DFT results

We ran DFT-r2SCAN on a W dopant on a Nb site (3-fold site) in Nb$_2$CuCS$_2$ (P3m1) (site fraction 1/8) and found that its cell parameter a is 3.360 Å, its cell parameter along the c axis is 8.971 Å, its average distance from the dopant site to its 3 nearest neighbors is 2.152 Å and its change in average atomic volume is -0.478 %.
We ran PET-OMat-S (machine-learned potential) on a neutral vacant Ru site in Zr$_6$RuIn (R$\bar{3}$) (32 atoms per supercell, pure elements as reference) and found that its energy of formation is 2.5 eV.
We ran PBEsol+D3(BJ) on Cs$_3$Cl$_2$Br (P$\bar{3}$m1) (remark: doubtful: it includes the strain energy of another functional's geometry) and found that its E$_{form}$ is -2.1 eV atom⁻¹.
We ran MACE-MPA-0 (machine-learned potential) on a Sc dopant on a Nb site in Sr$_2$AlNbO$_6$ (strontium aluminum niobate) (Fm$\bar{3}$m) (site fraction 1/4) and found that its substitution energy is 1.9 eV.
We ran r²SCAN+rVV10 on a Ta dopant on a W site (site 1 of 2) in NbW$_2$MoS$_8$ (P1) (site fraction 1/6) and found that its density of states N(E) averaged over approximately E$_F$ ± 0.4 eV is 0.310 states/eV per atom.
When Ca5Se4Te (I4/m) is calculated with PET-MAD-S 1.6 (machine-learned potential) (remark: without LO-TO splitting), the highest optical phonon frequency at Γ is 230 cm⁻¹.
We ran DFT-HSE06 on an Ag dopant on an Au site in Y$_7$Au$_2$Te$_2$ (Imm2) (site fraction 1/6) and found that its density of states N(E) averaged over approximately E$_F$ ± 0.4 eV is 0.686 states/eV per atom.
When a Pd dopant on a Fe site (12-fold site) in Fe$_5$Al$_8$ (I$\bar{4}$3m) (site fraction 1/10) is calculated with DFT (LDA), the substitution energy is -0.4 eV.